DFT results

ZnHfF<sub>6</sub> [Fm-3m] by r2SCAN (remark: doubtful) → hole mass (harmonic mean over directions) 1.238 m_e
Rb₄H₄TeSSe₂ [Cm] by optB88-vdW → hole mass (harmonic mean over directions) 0.828 m_e
AgPbInS<sub>3</sub> [Cm] by optB88-vdW+U (remark: doubtful) → hole mass (harmonic mean over directions) 1.290 m_e
LiSrCuF<sub>6</sub> [P312] by mBEEF (remark: doubtful) → hole mass (harmonic mean over directions) 5.513 m_e